| crystal | symmetry | method | result |
|---|---|---|---|
| Y12Si5S28 | P1 | r²SCAN shifted to the HSE06 gap | refractive index at long wavelengths 2.52; electronic permittivity 6.34; refractive index at 589 nm 2.66; birefringence at long wavelengths 0.012; birefringence at 589 nm 0.013; onset of direct absorption at 1 per μm 2.94 eV |
| LiGaW2O8 | No. 13 | r²SCAN shifted to the HSE06 gap | refractive index at long wavelengths 2.15; electronic permittivity 4.63; refractive index at 589 nm 2.21; birefringence at long wavelengths 0.094; birefringence at 589 nm 0.103; Abbe number 28 |
| Ba2Ca2Bi2Se | No. 139 | r²SCAN shifted to the HSE06 gap+SOC | refractive index at long wavelengths 3.28; electronic permittivity 10.7; refractive index at 589 nm 3.46; birefringence at long wavelengths 0.296; birefringence at 589 nm 0.577; onset of direct absorption at 1 per μm 0.58 eV |
| RbBiSnBr6 | P312 | r²SCAN shifted to the HSE06 gap+SOC | refractive index at long wavelengths 2.08; electronic permittivity 4.33; refractive index at 589 nm 2.23; birefringence at long wavelengths 0.024; birefringence at 589 nm 0.043; onset of direct absorption at 1 per μm 2.54 eV |
| LiScGeSe3 | No. 11 | r²SCAN+rVV10 shifted to the HSE06 gap | refractive index at long wavelengths 2.92; electronic permittivity 8.55; refractive index at 589 nm 3.39; birefringence at long wavelengths 0.386; birefringence at 589 nm 0.715; onset of direct absorption at 1 per μm 1.77 eV |
| Rb3CaPb2Cl9 | P-3m1 | r²SCAN shifted to the HSE06 gap+SOC | refractive index at long wavelengths 1.79; electronic permittivity 3.21; refractive index at 589 nm 1.86; birefringence at long wavelengths 0.007; birefringence at 589 nm 0.007; Abbe number 15 |
| Rb2ZnF6 | No. 225 | r²SCAN shifted to the HSE06 gap | refractive index at long wavelengths 1.82; electronic permittivity 3.31; refractive index at 589 nm 2.36; onset of direct absorption at 1 per μm 2.29 eV; computed onset above band gap 0.21 eV; onset of direct absorption at 10 per μm 2.37 eV |
| Mg2SCl2 | No. 164 | r²SCAN+rVV10 shifted to the HSE06 gap | refractive index at long wavelengths 1.90; electronic permittivity 3.61; refractive index at 589 nm 1.94; birefringence at long wavelengths 0.033; birefringence at 589 nm 0.038; Abbe number 35 |